free pair of neutral nickel and lanthanum atoms, ΔE = E_pair − ΣE_atom, lowest electronic state identified / scalar-relativistic CCSD(T) (remark: not checked against measurements) / V(r = 2 Å): -2.150 eV
the gas-phase dissociation AsOCl2⁻ → AsOCl⁻ + Cl / ωB97M-V//ωB97X-D3(BJ) (remark: not checked against measurements) / 0 K dissociation energy: 3.79 eV
bare (110) face of tungsten, reaction Ta(NtBu)(NMe2)3 → Ta(NtBu)(NMe2)2* + NMe2* (Ta(NtBu)(NMe2)3 = (tert-butylimido)tris(dimethylamido)tantalum), A = 1.13 nm² per cell / r²SCAN+rVV10 (remark: not checked against measurements) / reaction energy from the separated reactants to the adsorbed products: -4.91 eV
NH2 adsorbed on Si/Ti-terminated C54-TiSi2(131) (axes a < b < c) / optB88-vdW//rev-vdW-DF2 (remark: the same calculation in rev-vdW-DF2 missed its lab check) / formation energy relative to NH3(g) and H2(g): -1.15 eV
3C-silicon carbide [F-43m, No. 216], O_C defect, 3C polytype, charge +1, spin 1/2, about Td symmetry, nucleus: Si with 4 C at 1.88 to 1.92 Å, 2.99 Å from the atom with the most spin, mean of 12 alike / HSE06 (remark: the cell is far too small for this state; the isotropic part lacks core polarization) / ²⁹Si isotropic hyperfine coupling constant: -0.92 MHz / ²⁹Si anisotropic hyperfine parameter b (with A∥ = a + 2b): -0.38 MHz
non-crystalline Ga-Zn oxide of metal composition Ga:Zn = 5:1, Zn atom (bonded to 4 O; 3.14 Å from the defect) at an O vacancy holding two H (charge +2; as one H on metal and a hydroxyl; the missing O was bonded to 3 Ga; nearest metals Ga at 1.8 Å, Ga at 1.9 Å, Ga at 2.2 Å, Ga at 3.4 Å and Ga at 3.7 Å) / r²SCAN (remark: such values missed their lab check; a learned potential made the glass) / zinc-67 quadrupolar coupling C_Q: 22.0 MHz / quadrupolar asymmetry parameter ηQ: 0.77
SiH3(NMe2) adsorbed on bare monoclinic HfO2(-111), 0.76 intact molecules per nm² / RPA@PBEsol//r²SCAN+rVV10 (remark: not checked against measurements) / adsorbate binding energy Eb (more negative = stronger binding): -1.57 eV
β-Si3N4(0001) with 6.0 NH2 and 6.0 NH per nm², reaction N-Ta(NtBu)(NEt2)2* + NH3 → N-Ta(NtBu)(NH2)(NEt2)* + HNEt2 (co-reactant's ligand exchange; following N-H* + Ta(NtBu)(NEt2)3 → N-Ta(NtBu)(NEt2)2* + HNEt2; the grafted Ta is bonded to one NH of the surface), 1.50 nm² cell / HSE06-D3(BJ)//r²SCAN+rVV10 (remark: not checked against measurements) / E_ads before reaction (negative = bound): -0.51 eV / net reaction energy including product desorption, from separated reactants to separated products: 0.18 eV / overall reaction energy at the best site found, separated reactants to separated products: 0.13 eV / energy of reaction from isolated reactants to adsorbed products, before any product desorbs: 0.19 eV / desorption energy of the gaseous product: -0.01 eV
gas-phase dissociation AlCl(NEt2) → Al(NEt2) + Cl / B2GP-PLYP-D3(BJ)//ωB97X-D3(BJ) (remark: not checked against measurements) / BDE at 0 K: 3.35 eV
gas-phase electron–AlBrI2 collision process yielding the AlBrI⁺ fragment ion, a neutral I atom and 2 free electrons / ωB97M-V//ωB97X-D3(BJ) (remark: not checked against measurements) / thermochemical onset at 0 K: 10.64 eV
gas-phase DEA reaction MoOBr4 + e⁻ → MoOBr3 + Br⁻ / CCSD(T)//ωB97X-D3(BJ) (remark: not checked against measurements; some of this molecule's thresholds have a large triples correction) / thermochemical onset at 0 K: -1.94 eV
amorphous MoO3 with 4.1 OH per nm² (a model of molybdenum's native oxide), reaction O-H* + Hf(NEtMe)4 → O-Hf(NEtMe)3* + HNEtMe (Hf(NEtMe)4 = tetrakis(ethylmethylamido)hafnium), 1.46 nm² cell / HSE06-D3(BJ)//r²SCAN+rVV10 (remark: not checked against measurements; one patch of a glass that a learned potential made) / reaction energy from the separated reactants to the adsorbed products: -2.48 eV / net reaction energy with reactants and products at infinite separation: -1.73 eV / desorption energy of the gaseous by-product: 0.75 eV
gaseous Rh(OMe)2⁺, singlet, rearranged, cation of: dimethoxorhodium / ωB97X-D3(BJ) / shortest Rh–O distance: 2.005 Å
Ni(111)/w-GaN(0001)/Ni(111) capacitor in short circuit, single-domain slab with 8 cation planes, fcc nickel strained to fit it, atomically abrupt interfaces, plane 1 at the tail end of the polarization vector / r²SCAN+rVV10 (remark: not checked against measurements) / Bader charge averaged over the cations in cation plane 7: 1.61 e / Bader charge averaged over the cations in cation plane 8: 1.32 e
1L MoSSe (Se-Mo-S, Se side down) on 1L WSe2 in the AbA BcB configuration, anion positions in capital letters, lowest plane first, strained to remove the lattice mismatch / HSE06-D3(BJ) on r²SCAN+rVV10 geometries (remark: not checked against measurements) / out-of-plane potential difference (top minus bottom, in vacuum): -835.8 mV
Si(100)-(2×1), with one Cl on each dimer atom, etch step (*Si)2(*SiCl)SnCl + HCl(g) → (*Si)2SnCl2 + *SiHCl (HCl breaking the Sn-Si dimer bond; Sn in place of the reacting Si atom), 1.18 nm² cell / transition-state theory on r²SCAN+rVV10 (remark: this method missed its lab check on barriers) / log₁₀ of the barrier-crossing rate (s⁻¹ per free site) from the gas phase at 25 °C and 1 Torr: -20.2 / log₁₀ of the barrier-crossing rate (s⁻¹ per free site) from the gas phase at 250 °C and 1 Torr: -10.4 / log₁₀ of the barrier-crossing rate (s⁻¹ per free site) from the gas phase at 600 °C and 1 Torr: -5.0 / log base 10 of the per-second reaction rate constant of the adsorbed species at 25 °C: -13.9 / log base 10 of the per-second reaction rate constant of the adsorbed species at 250 °C: -3.0